Calculated properties

Formula; Space group; System; expt.; Theory; Remark; Magnetic moment [Bohr magnetons per atom]
tetragonal Co₂GeSi; P4/mmm; at 8 GPa; -; LDA; -; 0.17
monoclinic Mn₃Ta₂O₈; C2/c; -; -; r²SCAN; -; 0.00
infinite-layer SrFeO₂; P4/mmm; spins alternating (001) planes; -; optB88-vdW; -; 0.00
monoclinic VCuBr₂F; P2/m; at 10 GPa; -; LAK; -; 0.60
trigonal PtNi₂Fe₃; P3m1; -; -; GGA-PBEsol; -; 1.62
cubic triiron tetraoxide; Fd3̄m; at 8 GPa; Fe3O4 (magnetite, Fd-3m) at ambient pressure: saturation moment per atom 0.586 μB (0 K); GGA-PBE; -; 0.57
cubic Ni₃Pt; Pm3̄m; on the lattice of Ni3Fe; unstrained Ni3Pt (Cu3Au type, Pm-3m): saturation moment per atom 0.415 μB (0 K, ordered state); GGA-PBEsol; -; 0.46
orthorhombic Fe₂PtNi₅; Pmmm; -2% biaxial strain in the (001) plane; -; GGA-PBE; -; 1.17
L12 Fe₃Pt; Pm3̄m; -; saturation moment per atom 2.2 μB (Cu3Au (L1_2) type, ordered, extrapolated to 0 K, magnetization); r²SCAN; -; 2.32
rhombohedral Co₄Al₃Si; R3; -; -; r²SCAN; -; 0.33
tetragonal MnCoPd₃Ni₃; P4̄m2; -; -; LDA; not the ground state; 0.03
Pb2FeTaO6; P4/mmm; -; -; GGA-PBEsol; not the ground state; 0.38